First-principles data

Mn segregant at the O-terminated Cu(111)/SiO$_2$(0001) coincidence interface (SiO$_2$ as α-quartz), one solute atom per 0.66 nm², matched at 4:1 surface cells, rotated by 0°, SiO2 strained by 2.8% and 2.8%
functional: r²SCAN
remark: not checked against measurements; an idealized interface, with no sites tried inside the SiO2
solute segregation energy to the lowest-energy site from a substitutional site in bulk Cu (negative if bound): -1.20 eV

2H-MoSe$_2$ (P63/mmc) doped on the Mo site to V/(V + Mo) = 12.5% (2.0×10²¹ cm⁻³), bulk layered crystal, periodic array of neutral dopants, at the undoped r2SCAN+rVV10 lattice, no spin-orbit coupling
functional: r2SCAN on r2SCAN+rVV10 geometries
remark: not checked against measurements
doping-induced shift ΔE of the lowest sublevel of the split CB edge for minority-spin electrons: 0.100 eV
spectral weight of the lowest level of the split conduction band edge (minority spin): 82 %
doping-induced energy shift of the second-lowest CBM sublevel, minority spin: 0.216 eV
spectral weight of the next-to-lowest minority-spin level formed by the splitting of the bottom of the conduction band: 13 %

gas-phase reaction Ge(iBu)Cl3 → GeHCl3 + Me2C=CH2
functional: ωB97M-V//PBE0-D3(BJ)
remark: not checked against measurements
one-step enthalpic barrier at 298 K: 300.7 kJ mol⁻¹
G$_{TS}$ − G$_{reactants}$ at 298 K and 1 bar, single step: 305 kJ mol⁻¹
G$_{TS}$ − G$_{reactants}$ at 500 K and 1 bar, single step: 306 kJ mol⁻¹
G$_{TS}$ − G$_{reactants}$ at 700 K and 1 bar, single step: 308 kJ mol⁻¹

AbA/CaC/BcB/CbC-stacked 4-layer MoS$_2$, sites lettered from the bottom, anions in capitals
functional: optB86b-vdW
remark: not checked against measurements
lattice const. (fixed to the 1L value): 3.161 Å
E$_b$ per interface: 25.26 meV Å⁻²
dipole potential step (upper vacuum relative to lower vacuum): 118.5 mV
out-of-plane polarization P_2D (positive upward): 1.049 pC/m

wurtzite AlN containing 33.3 at.% gadolinium relative to total cations, (0001) film at -2% biaxial strain, one quasi-random Al32Gd16N48 cell, lowest unconstrained path found for polarization reversal in 48 formula units
functional: DFT-LDA
remark: not checked against measurements
ΔE$_{sw}$ (switching barrier): 27.5 meV per formula unit

gaseous AlCl(NCO)⁺, singlet, cation of: chloro(isocyanato)aluminium
functional: ωB97X-D3(BJ)
Al Hirshfeld charge: 1.05 e
Cl Hirshfeld charge: 0.01 e
Hirshfeld charge on the isocyanato ligand: -0.06 e

HF adsorbed on bare amorphous HfO2, coverage 0.84 per nm², intact
functional: RPBE-D3//r2SCAN+rVV10
remark: not checked against measurements; one small patch, and a learned potential made the glass; at best metastable, as a reacted form is lower in r2SCAN+rVV10
binding energy to the surface (negative if bound): -0.61 eV

slab model of the orthorhombic Pca21 HfO$_2$ (001) surface (free-standing, 6 cation layers), polar axis c, 1×2 cell, with 2 × (OH⁻ added on the positive face and H⁺ added on the negative face), doped with 2 La for Hf and 1 O vacancy per 52 Å² cell, dopants in the outermost cation layer at the polarization's negative face
functional: LDA on r2SCAN+rVV10 geometries
remark: not checked against measurements; includes a lasting rearrangement of the host; sensitive to the arrangement of H
Δ[E$_{vac}$(+P face) − E$_{vac}$(−P face)] on doping: 0.43 eV

amorphous SiO2 with 4.1 OH per nm², etch step (*O)3SiF + CH2F2(g) → (*O)2SiF2 + *OCH2F (CH2F2 breaking the Si-O back bond), at the Si that starts bonded to F at 1.58, O at 1.60, O at 1.61 and O at 1.63 Å, whose 1.63 Å bond breaks, 1.45 nm² cell
functional: RPBE//r2SCAN+rVV10
remark: not checked against measurements; one patch of a glass that a learned potential made; one site of one small amorphous model; the reference surface relaxed to a lower form; the surface is metastable, as it has a lower form
energy of adsorption before reaction (negative = favourable): 0.09 eV
ΔE$_{rxn}$ from isolated reactants to product: -0.90 eV
ΔE$_{rxn}$ (separated reactants → product, best site found): -1.00 eV

GaInO$_4$Zn (R3m), beryllium incorporated on the zinc sublattice ($\mathrm{Be_{Zn}}$), ordered model, neutral, 1e20 defects/cm³, 300 K, relaxation-time approximation
functional: HSE06 (partly with r2SCAN force constants) + T-matrix and Boltzmann transport
remark: the same calculation in r2SCAN missed its lab check; the real, disordered material conducts heat much less well
cut-off frequency below which phonon modes account for 50% of the lattice heat conduction: 1.7 THz
phonon mean free path ℓ at which the normalised accumulated κ is 50%: 200 nm

the asymmetric 56.4° tilt grain boundary about [111], (-5 9 -4)/(-18 7 11) in fcc Cu
functional: LAK + Landauer transport
remark: the same calculation in r2SCAN missed its lab check; a lower structure may exist; may depend on the cell's size; may not be converged
specific resistance: 0.159 fΩ m²
⟨R⟩ for electrons impinging from the ($\bar{5}$ 9 $\bar{4}$) grain: 15.0 %
⟨R⟩ for electrons impinging from the ($\bar{1}$8 7 11) grain: 15.5 %
areal Landauer conductance: 0.9571 ×10¹⁵ S/m²

AlIr (Pm$\bar{3}$m), randomly placed Cu atoms on Al sites, 2.8 per 100 lattice sites, or 6% of the Al sites
functional: r2SCAN on PBEsol geometries
density of states at the Fermi level: 0.15 states/(eV atom)